| Formula | Symmetry | Case | Functional | Remark | Result |
|---|---|---|---|---|---|
| CH2C(C)CH2* → CH2C(C)CH* + H* on Al/Ru-terminated RuAl(110) | - | - | harmonic transition-state theory on RPBE//rev-vdW-DF2 | - | log₁₀ of the forward rate constant k_f (s⁻¹) at 200 °C 6.4; log₁₀ of the forward rate constant k_f (s⁻¹) at 300 °C 7.5; log₁₀ of the forward rate constant k_f (s⁻¹) at 400 °C 8.4; 300 °C reverse rate constant per site at unit coverages, log10(k/s⁻¹) 6.9 |
| SiI2OCH(CH2N(CH3)2)(CH3) adsorbed on Ni/Si-terminated NiSi(111) precovered with 10.4 O per nm² | - | simulation cell of 1.54 nm² in the surface plane | optB88-vdW//rev-vdW-DF2 | the same calculation in rev-vdW-DF2 missed its lab check on clean surfaces; the surface itself rearranges; the layer rearranges into a lower form than its reference; an adsorbed state may be short-lived; may include a further rebuilding of the surface | formation energy (against CH4(g), NH3(g), H2O(g), SiH4(g), HI(g) and H2(g)) 0.57 eV; change in adsorption energy relative to the clean surface (positive = weaker binding) 0.74 eV |
| dissociation of adsorbed CH3CH2OH into adsorbed CH3CHOH and H on O-precovered Mo(110) (10.7 O atoms per nm²) | - | simulation cell of 1.12 nm² in the surface plane | harmonic transition-state theory on r²SCAN+rVV10//rev-vdW-DF2 | the same calculation in rev-vdW-DF2 missed its lab check on clean surfaces' barriers; the layer has a lower arrangement that the search missed | log₁₀ of the forward rate constant k_f (s⁻¹) at 200 °C 0.1; log₁₀ of the forward rate constant k_f (s⁻¹) at 300 °C 2.2; log₁₀ of the forward rate constant k_f (s⁻¹) at 400 °C 3.7 |
| Ni3Si (trinickel silicide) | Pm-3m | I at a vacancy trap on the Ni sublattice, 11 Ni and 1 Si around I, with one Si hop giving V_Si + Si_Ni | DFT (r2SCAN) | rough, from a coarse k-mesh | trace of the relaxation volume tensor 13.7 Å3 |
| HfSiO4 (hafnium(IV) silicate) | I4_1/amd | defect pair of B incorporated on the Si sublattice and a Si-on-Hf antisite defect (B_Si–Si_Hf), charge -2, spin 1/2, about Cs symmetry, nucleus: Si with 3 O at 1.75 to 1.80 Å, part of the defect and with the most spin | hybrid DFT (HSE06) | the isotropic part lacks core polarization | ²⁹Si isotropic hyperfine coupling constant -2523 MHz; anisotropic part b of the silicon-29 hyperfine interaction (where A∥ = a + 2b) -49.9 MHz |
| pristine Co(0001) | - | ordered monolayer of the thiol C11H22S (R-SH → RS* + ½ H2, R = undec-10-enyl) | r²SCAN+rVV10 on rev-vdW-DF2 geometries | this kind of calculation missed its lab check | surface density that minimises the energy per adsorbed molecule (3.81, 4.76 and 5.44 compared) 3.81 molecules/nm² |
| zircon-type ZrSiO4 | - | Al incorporated on the Si sublattice (Al_Si), charge 0, spin 1/2, about Cs symmetry, nucleus: Zr with 8 O at 2.07 to 2.30 Å, 2.22 Å from the atom with the most spin | r²SCAN on HSE06 geometries | a lower, rearranged state exists; the isotropic part is numerically unsure by about 3 MHz; the isotropic part lacks core polarization; in a test radical the isotropic part was over 25% off the all-electron value | isotropic component of the ⁹¹Zr hyperfine tensor 7.15 MHz |
| Al/Rh-terminated RhAl(110) with one outermost Al atom replaced by Nb | - | - | rev-vdW-DF2 | - | height of Nb relative to the top atomic plane of the clean surface 0.02 Å; off-center displacement of Nb 0.02 Å; Nb–Rh NN distance 2.61 Å; Nb–Al NN distance 3.02 Å; net Bader charge of Nb 1.16 e; maximum relaxation distance of any host atom 0.10 Å |
| *CH3CH → *CH3C + *H on NiAl(100) (Al-terminated) | - | - | harmonic transition-state theory on RPBE//rev-vdW-DF2 | - | log₁₀ of the forward rate constant k_f (s⁻¹) at 200 °C -0.3; log₁₀ of the forward rate constant k_f (s⁻¹) at 300 °C 2.1; log₁₀ of the forward rate constant k_f (s⁻¹) at 400 °C 3.9; 300 °C reverse rate constant per site at unit coverages, log10(k/s⁻¹) 0.9 |
| HfF4(100) facet | - | ligand transfer F* + SnCl4 → Cl* + SnFCl3, which hands Cl to a top Hf atom (originally bonded to 6 F), lateral cell area of 1.52 nm² | rev-vdW-DF2//r²SCAN+rVV10 | not checked against measurements | adsorption energy before reaction (negative if bound) -0.49 eV; energy of the separated products relative to the separated reactants 0.58 eV; final-state energy before desorption, relative to the separated reactants -0.07 eV; energy change on desorption of the gaseous product 0.66 eV |
| CH3_ad on the mixed Al–Co termination of CoAl(110) already covered by Co adatoms at an areal density of 17.6 nm⁻² | - | simulation cell of 0.91 nm² in the surface plane | rev-vdW-DF2 | this method missed its lab check on clean surfaces | adsorption energy E_ads (negative = bound) -2.45 eV; change in adsorption energy relative to the clean surface (positive = weaker binding) -0.14 eV |
| otherwise H-saturated 3C-SiC(001)-2×1 slab | - | reaction AlCl3(g) → AlCl2* + Cl* (dissociative adsorption) at the two atoms of one dimer (bare Si and bare Si), 1.52 nm² slab cell | HSE06-D3(BJ)//r²SCAN+rVV10 | not checked against measurements | energy of the product relative to the separated reactants -3.34 eV |
| H_i in amorphous InGaZnO4 | - | model 7 (168 atoms/cell) | HSE06 + transition-state theory with r²SCAN prefactors | a learned potential made the glass; the activation energy is too high, to judge by measurements | common logarithm of the defect's diffusion coefficient in cm² s⁻¹, charge state +1, 100 °C -16.1; common logarithm of the defect's diffusion coefficient in cm² s⁻¹, charge state +1, 200 °C -13.2; common logarithm of the defect's diffusion coefficient in cm² s⁻¹, charge state +1, 300 °C -11.3; common logarithm of the defect's diffusion coefficient in cm² s⁻¹, charge state +1, 400 °C -9.9 |
| a-InZnO (In:Zn = 1:5) | - | Zn atom (bonded to 4 O; to 5 O without the defect; 2.95 Å from the defect) at interstitial H (charge -1; as H on metal; nearest metals Zn at 1.7 Å, In at 1.9 Å, In at 2.8 Å, Zn at 2.8 Å and Zn at 2.9 Å) | DFT (r2SCAN) | not checked against measurements; a learned potential made the glass; usually not the lowest form at this charge; without the cell's charged background, about 0.2 eV higher per unit of positive charge; with the core hole its sign may differ | Zn 1s binding energy shift without final-state effects, relative to the Zn average in the defect-free film -0.54 eV; initial-state chemical shift of the Zn 1s XPS binding energy from the same atom's defect-free value -0.06 eV |
| ZrO2:(Si,Ce) in the polar Pca2₁ phase, on 3.12% and 3.12% of cation sites respectively | - | 0 GPa, one Zr30SiCeO64 quasirandom supercell, spatially uniform +P to −P switching, tetragonal pathway | DFT (r2SCAN) | not checked against measurements; probably an upper bound | polarization reversal barrier 4.3 meV per formula unit |
| monoclinic hafnium(IV) oxide | - | defect pair of interstitial H and an O interstitial (H_i–O_i), net spin moment: 1 μB for charge -2, 0 μB for charge -3, metastable defect configuration for charge -3 | DFT (r2SCAN) | one charge is never the lowest (negative U); the pair isn't bound at some charges; the host also self-traps holes; such energies were too low in their lab check | vertical PL energy, valence band hole captured by the defect at q = -3 0.51 eV |
| yttrium and vanadium co-doped tetragonal-phase Hf0.5Zr0.5O2 (P42/nmc), at 9.38% and 9.38% of cation sites, respectively | - | cell and ions relaxed to zero stress, single Hf13Zr13Y3V3O64 SQS cell | DFT-PBEsol | not checked against measurements | one third of the trace of the optical dielectric tensor 5.49 |
| rearranged form of fluorinated β-Ga2O3(010), with terminal F and bridging F | - | recoil ejection of O from the surface, kick along the outward normal to the O atom, which has 3 O-Ga bonds to the surface and lies 1.75 Å below the highest atom, 1.37 nm² cell at 0 K, one trajectory after a recoil of 9.664 eV | r²SCAN molecular dynamics | - | elevation of O relative to its starting height at an elapsed time of 74.83 fs 3.56 Å; elevation of O relative to its starting height at an elapsed time of 95.83 fs 4.02 Å |
| near-interface V_S–N defect in an a-HfO2/ML MoS2 stack | - | 1L-MoS2 side of interface 1, defect-interface separation 1.5 Å | r²SCAN+rVV10 | one site in one model; a nearby site is lower; a lower state of another sort isn't counted; a broken-symmetry spin state; not checked against measurements | dissociation energy for release of a free N atom, defect charge q = -1 in both initial and final states 6.53 eV; E_b relative to an isolated N atom (positive if bound), E_F at the conduction-band minimum of monolayer MoS2 6.53 eV |
| Si-Si bond breaking in SiHF-Si by HF2⁻/NH4⁺ in water, edge site, ten-atom Si cage with H termination, (100)-face cluster model | - | associative reaction path, 1 M etchant as a preformed complex, 3 added explicit waters | ωB97M-V/C-PCM//B3LYP-D4 | this method missed its lab check | G(reactant complex) − G(separated reactants) at 25 °C 30.2 kJ/mol; first transition-state free energy with respect to infinitely separated reactants (silicon–fluorine bond formation and hydrogen transfer, 25 °C) 36.0 kJ/mol; ΔG of the first intermediate (adduct) vs. separated reactants at 25 °C 22.7 kJ/mol; relative Gibbs energy ΔG of INT2 (bond cleaved, incoming group bound to the central atom, 25 °C, separated reactants as zero) 63.3 kJ/mol; relative Gibbs energy of TS3 at 25 °C (Si-O bond formation and H transfer, separated reactants = 0) 65.8 kJ/mol; ΔG of the product complex vs. separated reactants (25 °C) -84.8 kJ/mol |
| amorphous SiO2 containing 1.4 free OH per nm² | - | top Si atom (originally bonded to 4 O) carrying 4 SCH3 (the surface has 4 H on its O atoms), lateral cell area of 1.45 nm² | r²SCAN+rVV10 | a state may be metastable; one patch of a glass that a learned potential made; the site is in a strained three-membered ring; the surface is metastable, as it has a lower form | q_Bader(Si) 2.69 e; sum of the Bader charges of the ligands -2.56 e; outward movement of the Si atom 2.89 Å; N_b(Si–surface), remaining 0 |
| theta-aluminum(III) oxide | C2/m | defect pair of N incorporated on the O sublattice and an Al-site vacancy (N_O–V_Al), charge +1, spin 1/2, on the Al site with 4 O at a mean 1.77 Å and the O site with 3 Al at a mean 1.83 Å, about C1 symmetry, nucleus: Al with 6 O at 1.83 to 2.07 Å, 3.12 Å from the atom with the most spin | DD-PBE0 on HSE06 geometries | - | ²⁷Al quadrupolar coupling constant 8.01 MHz; Voronoi spin population of the atom 0.010 electrons |
| gaseous GaEt3 | - | name: triethylgallium (TEGa) | binary-encounter-Bethe (BEB) theory on G0W0 levels//ωB97X-D3(BJ) | not checked against measurements | electron-impact ionisation rate coefficient for Maxwellian electrons at kT = 2 eV 5.8e-16 m³/s; electron-impact ionisation rate coefficient for Maxwellian electrons at kT = 3 eV 4.6e-15 m³/s; electron-impact ionisation rate coefficient for Maxwellian electrons at kT = 5 eV 3e-14 m³/s; electron-impact ionisation rate coefficient for Maxwellian electrons at kT = 10 eV 1.5e-13 m³/s |
| GeSe in the amorphous state | - | reaction Ge-Ge + HF → Ge-F + H-Ge of one molecule with one Ge-Ge bond, for a typical Ge–Ge bond of 2.53 Å, with 2 Se and 2 Ge neighbors on the attacked atom and 2 Se and 2 Ge on the leaving atom, whose other bonds make angles of 95°, 108° and 139° with this bond | rev-vdW-DF2 on r²SCAN+rVV10 geometries | barely checked against measurements; a learned potential made the glass; probably about 0.2 eV too low, to judge by coupled cluster on molecules | energy of the activated complex relative to the free gas and the bare glass 1.49 eV; activation energy relative to the molecule's lowest-energy state next to the bond 1.69 eV |